Calculated properties

With r²SCAN, from the optical spectrum, we obtain for CaMg2 (space group Fd-3m) a free-carrier plasma energy of 5.26 eV.

With DFT-r2SCAN, we obtain for Ba2LuCuO4 (space group No. 123) a static dielectric constant of 29.7.